First-principles data

We ran harmonic transition-state theory on optB88-vdW//rev-vdW-DF2 on the decomposition of HCHO* to HCO* and H* on the Sc/Si-terminated (010) surface of ScSi indexed with c < a < b (remark: the same calculation in rev-vdW-DF2 missed its lab check on barriers) and found that its log10(k_f/s⁻¹) at 200 °C is 4.7, its log10(k_f/s⁻¹) at 300 °C is 6.2, its log10(k_f/s⁻¹) at 400 °C is 7.3 and its log10 of the reactive sticking coefficient at 300 °C is 0.0.
We ran harmonic transition-state theory on r2SCAN+rVV10//rev-vdW-DF2 on the reaction HF* → F* + H* on Mo(110) precovered with 11.6 C per nm² (1.12 nm² cell) (remark: the same calculation in rev-vdW-DF2 missed its lab check on clean surfaces' barriers; the surface itself rearranges; the layer rearranges into a lower form than its reference; an adsorbed state may be short-lived; the layer has a lower arrangement that the search missed; counts from the reactant's rearranged layer; the search may have missed a lower arrangement of the layer; may include a further rebuilding of the surface) and found that its log10(k_f/s⁻¹) at 200 °C is 8.8, its log10(k_f/s⁻¹) at 300 °C is 9.5 and its log10(k_f/s⁻¹) at 400 °C is 10.0.